Calculated properties

When Y4Ti4Sn3Ge in I4mm, tetragonal is calculated with PET-OMat-S (machine-learned potential) (remark: without LO-TO splitting), the highest phonon wavenumber at q = 0 (without LO–TO splitting) is 230 1/cm. We ran SG4 on Sc3Ru2Tl in P4/mmm (remark: without LO-TO splitting) and found that its highest phonon wavenumber at q = 0 (without LO–TO splitting) is 311 1/cm. When Ti2Ni2GeSi in R3m, rhombohedral is calculated with DFT (LDA), the computed direct band gap is 1.049 eV. We ran r2SCAN+rVV10 on BaNiSn3 in I4mm, tetragonal and found that its N(E) within ~0.2 eV of EF is 0.358 states/eV per atom.